Simulation summary

KMoO₃ [Pm-3m], compare: mixture; LDA against the same mixture relaxed again; LDA energy relative to the mixture of competing phases -99 meV per atom
hafnium monoxide (HfO) [P-62m], compare: mixture; LDA against the same mixture relaxed again; LDA energy relative to the mixture of competing phases -17 meV per atom
Ba₈Fe₇GaSi₄O₂₈ [P2], compare: mixture; LDA against the same mixture relaxed again; LDA energy relative to the mixture of competing phases 49 meV per atom
L11 CoPt, compare: mixture; LDA against the same mixture relaxed again; LDA energy relative to the mixture of competing phases 82 meV per atom